Computed values

Compound  Space group  Case  Theory  Remark  Result
hexagonal NbSi2  P6222  bound C–vacancy pair, with the vacancy on the Nb site,, C next to 4 Si, including the vacancy's formation, C taken from diamond, removed Nb referred to the pure element  RPBE on rescaled r²SCAN geometries  not checked against measurements  solution energy E_sol excluding zero-point energy 5.44 eV
reaction Ta(CH3C(CH2)(CH3)N)(N(CH3)2)3* → Ta(N(CH3)2)3* + CH3C(CH2)(CH3)N* on N-terminated ε-TaN(10-11)  -  -  optB88-vdW//rev-vdW-DF2  this method puts whole depositions too far uphill  ΔE_r (each adsorbed species calculated separately) -1.14 eV
substitutional fluorine impurity (F_O) in amorphous In-Ga-Zn-O of composition In:Ga:Zn = 1:1:2  -  at an O site originally bonded to In at 2.04 Å, Zn at 2.07 Å, Zn at 2.10 Å, In at 2.17 Å  DFT-r2SCAN  a learned potential made the glass; not checked against measurements; one site in one model  reaction energy for filling the oxygen vacancy with ½F2 (charge state 0 → +1, Fermi level at the CBM, negative if favorable) -4.27 eV
Mo3Si  Pm-3n  Nb on Si's site  RPBE on r²SCAN geometries  not checked against measurements  dissolution energy of Nb with elemental bulk Nb and Si as reference states 2.08 eV
diamond(111) with 1 ML of H (one on each surface C atom)  -  band of the rock of CH3 bonded to N (the 2nd highest in wavenumber of 4 such; 3 modes per cell) at the reacting site after the step C-H* + Hf(NMe2)4 → C-Hf(NMe2)3* + HNMe2, 0.9 nm² cell  r²SCAN+rVV10  not checked against measurements; the product may have lower forms  integrated IR absorption intensity per cell, polarised along the surface normal 9.7 km/mol
reaction Ti(CH3)2Cp2* → Ti(CH2)(CH3)Cp2* + H* on Si-terminated C54-TiSi2(111) precovered with 8.8 Si per nm²  -  1.82 nm² cell  harmonic transition-state theory on optB88-vdW//rev-vdW-DF2  the same calculation in rev-vdW-DF2 missed its lab check on clean surfaces' barriers; a pose with a barely broken bond is lower; an adsorbed state may be short-lived; the search may have missed a lower arrangement of the layer; only an estimate, as no saddle converged; may be too fast, as any rise to the separated fragments isn't counted  log10 of the forward rate coefficient in s⁻¹ at 200 °C 5.7; log10 of the forward rate coefficient in s⁻¹ at 300 °C 6.7; log10 of the forward rate coefficient in s⁻¹ at 400 °C 7.4
W(CO)6 adsorbed on GaN(0001), with OH on three in four of the top Ga atoms and H2O on the rest  -  coverage 0.95 per nm², intact  HSE06-D3//r²SCAN+rVV10  not checked against measurements; the slab has an unscreened polarization field; the surface is metastable, as it has a lower form  binding energy to the surface (negative if bound) -0.46 eV
lone S ad-atom on Ru(10-10)  -  -  transition-state theory on r²SCAN+rVV10 with PBEsol's prefactor  this method missed its lab check on barriers; the program warned about an electronic state; the slab's magnetism may be an artefact  site-to-site jump frequency per path along the second-easiest direction at 25 °C 0.32 s⁻¹; site-to-site jump frequency per path along the second-easiest direction at 100 °C 140 s⁻¹; site-to-site jump frequency per path along the second-easiest direction at 250 °C 140000 s⁻¹; site-to-site jump frequency per path along the second-easiest direction at 400 °C 6.6e+06 s⁻¹
gas-phase ion-pair formation e⁻ + ZrCl2(NMe2) → ZrCl2⁻ + NMe2⁺ (rearranged) + e⁻  -  -  CCSD(T)//ωB97X-D3(BJ)  not checked against measurements  thermochemical onset at 0 K 8.42 eV
H-covered Ge(001)-2×1  -  reaction Si2H6(g) + H* → Si2H5* + H2(g) (exchange with a surface group; the molecule's Si atom gives one of its own H atoms to the leaving group, and takes the surface's) at a surface Ge atom, 2.56 nm² cell  transition-state theory on HSE06-D3(BJ)//r²SCAN+rVV10  not checked against measurements  log10 of the reaction rate per free site in s⁻¹ from the gas at 1 Torr and 300 °C -11.5; log10 of the reaction rate per free site in s⁻¹ from the gas at 1 Torr and 400 °C -9.3; log10 of the reaction rate per free site in s⁻¹ from the gas at 1 Torr and 500 °C -7.6; log k (base 10, s⁻¹) referenced to the adsorbed state, T = 300 °C -5.4; log k (base 10, s⁻¹) referenced to the adsorbed state, T = 400 °C -2.6; log k (base 10, s⁻¹) referenced to the adsorbed state, T = 500 °C -0.4
La interstitial in a-GeO2  -  charge +1, mean over cells  PBEsol on r²SCAN geometries  not checked against measurements; a learned potential made the glass; a lower path may be missing; charge or spin leaves the guest in some cells  E_m (10 Å, from lowest-energy site) 2.88 eV
gaseous W(NH2)2Br3  -  -  ωB97X-D3(BJ)  -  dipole moment 1.71 D
B- and P-doped silica glass with B:P:Si = 3:2:14 (simulated as Si28B6P4O75)  -  reaction Si-O + HBr → Si-Br + H-O of one molecule with one Si-O bond, at one 1.62 Å bond picked for a low transition state, with the attacked Si bonded to 4 O, and the leaving O to 1 B and 1 Si at an angle of 123° to the bond  r²SCAN+rVV10  barely checked against measurements; the glass is a bond-switching model; probably about 0.2 eV too low, to judge by coupled cluster on molecules; a higher saddle may lie on the way  E_TS (vs. free gas + empty glass) 0.71 eV; activation barrier ΔE‡ referenced to the molecule's most stable precursor state at the bond 1.05 eV
4H-SiC  -  C-site Al, on the hexagonal site of C, net spin 2 μB at charge +1 and 1 μB at charge 0  DFT-HSE06  the same atoms are lower as another defect; the spin is unsure; such values missed their lab check  lattice relaxation energy in charge state +1, starting from the relaxed structure of charge state 0 0.37 eV; dimensionless Huang–Rhys coupling constant S for the defect relaxing in charge state +1 from its charge 0 geometry 5.8; effective vibrational energy ħΩ of the charge +1 state along the +1/0 configuration coordinate 56 meV; lattice relaxation energy in charge state 0, starting from the relaxed structure of charge state +1 0.38 eV; dimensionless Huang–Rhys coupling constant S for the defect relaxing in charge state 0 from its charge +1 geometry 5.7; effective vibrational energy ħΩ of the charge 0 state along the +1/0 configuration coordinate 59 meV
the reaction Sc(cyclo[CCHCHCHCH])* → Sc* + cyclo[CCHCHCHCH]* on Sc/Si-terminated ScSi(010) (axes c < a < b)  -  -  RPBE//rev-vdW-DF2  this method puts whole depositions too far uphill  ΔE_r (each adsorbed species calculated separately) 1.32 eV
hydroxylated α-cristobalite SiO2(101) (single silanols, 4.9 OH/nm²)  -  band of the O-H stretch of OH bonded to Hf (the 2nd highest in wavenumber of 3 such; one mode per cell) at the reacting site before the step Hf-O-H* + TiCl4 → Hf-O-TiCl3* + HCl (earlier: HfCl4 binds at O-H and loses Cl as HCl, then H2O replaces the grafted group's Cl with OH, releasing HCl (three times)), 1.6 nm² cell  DFT-PBEsol  not checked against measurements  integrated IR absorption intensity per cell, polarised along the surface normal 0.8 km/mol